Calculated properties

[LAK on r2SCAN geometries] low-density a-InGaZnO4 (ρ = 4.75 g/cm³), In atom (bonded to 5 O; 3.18 Å from the defect) at an O vacancy holding one H (charge +1; as H on metal; the missing O was bonded to 2 In, 1 Ga and 1 Zn; nearest metals Zn at 2.1 Å, Ga at 2.2 Å, In at 2.6 Å, In at 2.7 Å and Ga at 3.3 Å) (remark: such values missed their lab check, which had only other elements; a learned potential made the glass; the sign means little, as η is near 1): ¹¹⁵In quadrupolar coupling constant C_Q = -103 MHz
[r²SCAN] In-Ga-Zn oxide (amorphous, 3:1:1 metal atomic ratio), In atom (bonded to 5 O and 1 H; to 6 O without the defect; 2.06 Å from the defect) at an O vacancy holding one H (charge +1; as H on metal; the missing O was bonded to 3 In and 1 Ga; nearest metals Ga at 1.7 Å, In at 2.3 Å, In at 2.6 Å, In at 2.7 Å and In at 3.3 Å) (remark: such values missed their lab check, which had only other elements; a learned potential made the glass): ¹¹⁵In quadrupolar coupling constant C_Q = -142 MHz, η_Q = 0.60
[r²SCAN] In-Ga-Zn oxide (amorphous, 4:2:3 metal atomic ratio), In atom (bonded to 6 O; 3.83 Å from the defect) at interstitial H (charge -1; as H on metal; nearest metals In at 1.9 Å, In at 1.9 Å, Ga at 2.8 Å, Ga at 2.9 Å and In at 3.2 Å) (remark: such values missed their lab check, which had only other elements; a learned potential made the glass; usually not the lowest form at this charge): ¹¹⁵In quadrupolar coupling constant C_Q = -101 MHz, η_Q = 0.14
[r²SCAN] In-Ga-Zn oxide (amorphous, 5:1:3 metal atomic ratio), In atom (bonded to 6 O; to 5 O without the defect; 3.87 Å from the defect) at an O vacancy (charge 0; the missing O was bonded to 1 Ga and 2 Zn; nearest metals Ga at 1.6 Å, Zn at 1.7 Å, Zn at 1.8 Å, In at 3.0 Å and Ga at 3.4 Å) (remark: such values missed their lab check, which had only other elements; a learned potential made the glass): ¹¹⁵In quadrupolar coupling constant C_Q = -174 MHz, η_Q = 0.86
[r²SCAN] amorphous In2O3, In atom (bonded to 5 O; 2.61 Å from the defect) at an O vacancy (charge +2; the missing O was bonded to 3 In; nearest metals In at 2.2 Å, In at 2.4 Å, In at 2.6 Å, In at 3.2 Å and In at 3.6 Å) (remark: such values missed their lab check, which had only other elements; a learned potential made the glass): ¹¹⁵In quadrupolar coupling constant C_Q = 359 MHz, η_Q = 0.11
[LAK on r2SCAN geometries] amorphous In-Ga oxide (In:Ga = 1:1), In atom (bonded to 6 O at 2.08 to 2.35 Å), defect-free, quenched sample 4 (remark: such values missed their lab check, which had only other elements; a learned potential made the glass; the sign means little, as η is near 1): ¹¹⁵In quadrupolar coupling constant C_Q = -160 MHz
[HSE06 on r2SCAN geometries] amorphous In-Ga-Zn oxide (In:Ga:Zn = 2:1:3), In atom (bonded to 5 O; 3.81 Å from the defect) at interstitial H (charge -1; as a hydroxyl; nearest metals Zn at 2.5 Å, Zn at 2.6 Å, In at 2.7 Å, In at 2.9 Å and Zn at 2.9 Å) (remark: such values missed their lab check, which had only other elements; a learned potential made the glass; it may ionize in a larger cell; metals trap two of the electrons, and in HSE06 such forms are almost never as stable as charge +1): ¹¹⁵In quadrupolar coupling constant C_Q = 190 MHz
[LAK on r2SCAN geometries] In-Ga-Zn oxide (amorphous, 10:1:1 metal atomic ratio), In atom (bonded to 6 O at 2.08 to 2.63 Å), undefected host, quenched structure no. 2 (remark: such values missed their lab check, which had only other elements; a learned potential made the glass): ¹¹⁵In quadrupolar coupling constant C_Q = -201 MHz
[HSE06 on r2SCAN geometries] amorphous In-Ga-Zn oxide (In:Ga:Zn = 1:3:2), In atom (bonded to 5 O; 2.69 Å from the defect) at interstitial H (charge +1; as a hydroxyl; nearest metals Ga at 2.4 Å, In at 2.7 Å, In at 2.7 Å, Ga at 3.0 Å and Zn at 3.3 Å) (remark: such values missed their lab check, which had only other elements; a learned potential made the glass): ¹¹⁵In quadrupolar coupling constant C_Q = 166 MHz
[r²SCAN] In-Ga-Zn oxide (amorphous, 3:1:2 metal atomic ratio), In atom (bonded to 5 O; 3.09 Å from the defect) at interstitial H (charge -1; as H on metal; nearest metals In at 1.7 Å, In at 3.1 Å, In at 3.3 Å, Ga at 3.6 Å and Zn at 3.7 Å) (remark: such values missed their lab check, which had only other elements; a learned potential made the glass; usually not the lowest form at this charge): ¹¹⁵In quadrupolar coupling constant C_Q = -226 MHz, η_Q = 0.21